Simulation summary

When chromium incorporated on the copper sublattice (Cr_Cu) in chalcostibite copper antimony disulfide (1 in 8) is calculated with DFT (PBEsol), the substitution energy is 0.84 eV.
We ran PET-MAD-S 1.6 (machine-learned potential) on sodium incorporated on the indium sublattice (Na_In) in α-copper indium diselenide (1 in 8) and found that its substitution energy is 0.17 eV.
When mercury incorporated on the indium sublattice (Hg_In) in intermetallic Ca2Zn3In (space group Cm) (1 in 4) is calculated with PET-MAD-S 1.6 (machine-learned potential), the substitution energy is 0.03 eV.
We ran GAM on nitrogen incorporated on the oxygen sublattice (N_O) in scandium palladium oxide (Sc3PdO) (space group Cmcm) (1 in 6) (remark: doubtful: it includes the strain energy of another functional's geometry) and found that its substitution energy is 2.56 eV.
We ran r2SCAN+rVV10 on antimony incorporated on the hafnium sublattice (Sb_Hf) in tetragonal perovskite strontium hafnate (1 in 6) (remark: doubtful: it includes the strain energy of another functional's geometry) and found that its substitution energy is 8.16 eV.
When platinum incorporated on the gold sublattice (Pt_Au) (next to 4 In and 4 Sb) in gold indium bismuth antimonide (Au3In3BiSb2) (space group P3m1) (1 in 12) is calculated with optB88-vdW (remark: doubtful: it includes the strain energy of another functional's geometry), the substitution energy is -0.69 eV.
When cadmium incorporated on the indium sublattice (Cd_In) (site 4 of 5) in In5GaP2Sb4 (space group Pmm2) (1 in 10) is calculated with HSE06 hybrid DFT (remark: doubtful: it includes the strain energy of another functional's geometry), the substitution energy is 0.69 eV.
We ran r2SCAN-L on molybdenum incorporated on the vanadium sublattice (Mo_V) in barium vanadium phosphide (BaV2P2) (space group I4/mmm) (1 in 10) (remark: doubtful: it includes the strain energy of another functional's geometry) and found that its substitution energy is 0.37 eV.
We ran r2SCAN meta-GGA on Sn substituting for Sb in Hf5Ga2Sb (space group Fmmm) (1 in 4) and found that its substitution energy is 0.57 eV.
When selenium incorporated on the antimony sublattice (Se_Sb) in ordered Ga0.5Al0.5Sb (space group C222) (1 in 16) is calculated with PET-OMat-S (machine-learned potential) (remark: doubtful: it relaxed to a cell whose proportions differ from the given one's by over 8%), the substitution energy is -0.48 eV.
When silicon incorporated on the phosphorus sublattice (Si_P) (site 2 of 2) in lithium titanium pyrophosphate (LiTiP2O7) (space group P21) (1 in 8) is calculated with vdW-DF-C09 (remark: doubtful: it includes the strain energy of another functional's geometry), the substitution energy is -2.95 eV.
We ran DFT (PBEsol) on Si substituting for As in Al4N2PAs (space group P3m1) (1 in 4) and found that its substitution energy is 1.08 eV.
We ran DFT (PBEsol) on Co substituting for Mn in AlB2-type MnB2 (space group P6/mmm) (1 in 8) and found that its substitution energy is 1.22 eV.
When ruthenium incorporated on the platinum sublattice (Ru_Pt) in 1T-platinum diselenide (1 in 9) is calculated with PET-OMat-S (machine-learned potential) (remark: doubtful: it includes the strain energy of another functional's geometry), the substitution energy is 0.67 eV.
When Te substituting for Se (site 2 of 5) in Nb2Mo2S3Se5 (space group P3m1) (1 in 15) is calculated with rVV10, the substitution energy is 0.61 eV.
When In substituting for Sn in Hf2SnS3Se3 (space group P3m1) (1 in 4) is calculated with rMS-RPBEl (remark: doubtful: it includes the strain energy of another functional's geometry), the substitution energy is 0.78 eV.
When Ga substituting for Sn in Sc6PtSn2 (space group P31m) (1 in 12) is calculated with PET-OMat-S (machine-learned potential), the substitution energy is 0.40 eV.
When Pd substituting for Ag (next to 9 Ag and 3 Au) in AuAg5 (space group P-62m) (1 in 30) is calculated with HSE06 hybrid DFT (remark: doubtful), the substitution energy is -0.46 eV.
We ran PBEsol+D3(BJ) on arsenic incorporated on the tellurium sublattice (As_Te) (site 1 of 3) in magnesium cadmium telluride (MgCd5Te6) (space group P-4m2) (1 in 12) (remark: doubtful: it includes the strain energy of another functional's geometry) and found that its substitution energy is 1.49 eV.
We ran PET-OMat-S (machine-learned potential) on barium incorporated on the lanthanum sublattice (Ba_La) (15-fold site) in intermetallic La2Zn5Sn (space group P21/m) (1 in 8) and found that its substitution energy is 1.30 eV.
We ran MACE-MPA-0 (machine-learned potential) on vanadium incorporated on the aluminum sublattice (11-fold site) in intermetallic Pt2Al3 (space group P-3m1) (1 in 27) and found that its substitution energy is 1.63 eV.
We ran GAM on Ga substituting for Zn (site 2 of 2) in Cd2Hg3Zn3Te8 (space group P-4) (1 in 6) (remark: doubtful) and found that its substitution energy is 0.14 eV.
We ran PET-OMat-S+D3(BJ) (machine-learned potential) on bromine incorporated on the selenium sublattice (Br_Se) (site 4 of 4) in InGa2TeSe2 (space group P1) (1 in 12) and found that its substitution energy is 0.06 eV.
We ran BEEF-vdW on germanium incorporated on the phosphorus sublattice (Ge_P) in cesium gallium phosphide (CsGaP) (space group Immm) (1 in 10) (remark: doubtful: it includes the strain energy of another functional's geometry) and found that its substitution energy is 1.19 eV.